Simulation summary

We ran RPBE ΔSCF on r2SCAN+rVV10 geometries on a surface Ta atom (bonded to 10 Ta, and to 2 Cl of the adsorbate; 0.1 Å above the adsorbate-free surface's top heavy atom; one of 2 alike) beside reacted TaCl5 (split into Cl3Ta (on Ta) and 2 × Cl (on Ta)) on bare Ta(110) (coverage 0.81 per nm²) (remark: its lab check passed, but had no case like this; other products may be lower) and found that its core-level Ta 4f7/2 binding energy (from the Fermi level, calibrated to one measured line) is 22.16 eV and its core-level Ta 4f7/2 binding-energy shift (relative to the substrate's own line) is 0.60 eV. We ran LAK ΔSCF on r2SCAN geometries on an In atom (neighbours O at 2.10, 2.15, 2.15, 2.17, 2.36 and 2.36 Å; nearest metal Ga at 3.00 Å) in In-Ga-Zn oxide (amorphous, 3:2:1 metal atomic ratio) (defect-free, quenched sample 8) (remark: not checked against measurements; a learned potential made the glass) and found that its core-level In 3d binding-energy shift (relative to its element's mean in the defect-free film) is 0.13 eV. When Rh_i in amorphous TiO2 (Fermi level at mid-gap) is calculated with PBEsol on r2SCAN geometries (remark: not checked against measurements; a learned potential made the glass), the most stable charge state is 3 e. When an S atom (bonded to 3 Co of the surface) of reacted SOCl2 (split into S (on Co), O (on Co) and 2 × Cl (on Co)) on clean Co(0001) surface (coverage 1.19 per nm²) is calculated with PBEsol ΔSCF on r2SCAN+rVV10 geometries (remark: not checked against measurements; other products may be lower), the core-level S 2p3/2 binding-energy shift (relative to S bonded to O and 2 Cl in gaseous SOCl2, after adding the adsorbate-free surface's work function) is -7.99 eV. We ran RPBE ΔSCF on r2SCAN+rVV10 geometries on a Si atom (bonded to 4 O, and to N of the surface) of intact adsorbed Si(OEt)4 on bare TiN(100) (coverage 0.86 per nm²) (remark: not checked against measurements; the hole is probably overscreened in this small cell) and found that its core-level Si 2p3/2 binding-energy shift (relative to Si bonded to 4 O in gaseous Si(OEt)4, after adding the adsorbate-free surface's work function) is -1.77 eV. We ran HSE06 (relaxed in HSE06) + transition-state theory with r2SCAN prefactors on hydrogen interstitial (H_i) in amorphous SnO2 (mean over sites) (remark: a learned potential made the glass; not checked against measurements; only 4 of 18 sites gave a value; in r2SCAN it would probably ionise first at some sites; a larger cell would probably lower r2SCAN's barrier at some sites) and found that its log10 of the lowest-barrier hop's rate per second (charge -1, from H on metal to a hydroxyl, at 100 °C) is 4.2, its log10 of the lowest-barrier hop's rate per second (charge -1, from H on metal to a hydroxyl, at 250 °C) is 6.8 and its log10 of the lowest-barrier hop's rate per second (charge -1, from H on metal to a hydroxyl, at 400 °C) is 8.3. We ran HSE06 on Ca on Ga's site next to Li on Ga's site in β-Ga2O3 [C2/m] (charge 0, spin 1/2, on the Ga site with 4 O at a mean 1.84 Å and the Ga site with 6 O at a mean 2.00 Å, about C1 symmetry, nucleus: Ca with 6 O at 2.15 to 2.44 Å, part of the defect, 2.43 Å from the atom with the most spin) and found that its quadrupole coupling eQVzz/h of ⁴³Ca is -5.46 MHz, its field-gradient asymmetry η is 0.42 and its net spin on the atom (in its Voronoi cell) is 0.001 electrons. When Al on Ge's site next to N on O's site in rutile GeO2 [P42/mnm] (charge +1, spin 1/2, about C1 symmetry, nucleus: O with 1 N at 1.42 Å, 1 Al at 1.97 Å and 1 Ge at 2.03 Å, 1.42 Å from the atom with the most spin) is calculated with DD-PBE0 on HSE06 geometries (remark: this charge is never the stable one), the isotropic ¹⁷O hyperfine coupling a is -9.18 MHz, the axial ¹⁷O hyperfine coupling b (A∥ = a + 2b) is -14.7 MHz, the quadrupole coupling eQVzz/h of ¹⁷O is -12.7 MHz and the net spin on the atom (in its Voronoi cell) is 0.068 electrons. We ran r2SCAN on substitutional Mn on a Ti site at the C54 TiSi2(001)/Ta-terminated WC-type TaN(0001) coincidence interface (one solute atom per 1.38 nm², matched at 7:19 surface cells, rotated by 4.2°, TaN strained by -1.2% and -1.8%, with a the shortest axis and c the longest) (remark: not checked against measurements; an idealized interface, with no sites tried inside the TaN; the host has moments that may be an artifact; the conductor would break within itself first) and found that its free-surface segregation energy from a substitutional site in bulk TiSi2 (negative if bound) (solute on the TaN fracture surface) is -0.27 eV. We ran ωB97X-D3(BJ) on the transition state of the gas-phase protolysis WOCl2I2 + HI → WOClI3 + HCl (singlet path) and found that its W-Cl distance (breaking bond) is 2.55 Å, its W-Cl Mayer bond order (breaking bond) is 0.68, its H-I distance (breaking bond) is 1.71 Å, its H-I Mayer bond order (breaking bond) is 0.72, its W-I distance (forming bond) is 2.93 Å and its W-I Mayer bond order (forming bond) is 0.51. When the recoil ejection of HfF from the surface of F-bearing amorphous HfO2, rearranged (kick along the outward normal to the group HfF as a whole with ligands that it shared with its neighbours, which has 4 Hf-O, 2 Hf-F and 1 F-Hf bonds to the surface and whose Hf lies 3.49 Å below the highest atom, 1.19 nm² cell at 0 K) is calculated with r2SCAN (remark: a learned potential made the glass; on a coarse k-mesh that may miss the band edges), the theoretical band gap of the slab (before the kick) is 4.32 eV. When a PKA on the Si sublattice of SiO2 (α-quartz structure, bonded to 4 O, 180-atom cell at 0 K, kicked along [-0.06 -0.94 1 0.29], 48° from pointing at a bonded neighbour, on a line that passes 1.2 Å from the O atom 1.1 Å ahead, one trajectory after a recoil of 35.7 eV) is calculated with r2SCAN molecular dynamics, the potential energy over the perfect crystal's (at 412.98 fs) is 17.18 eV.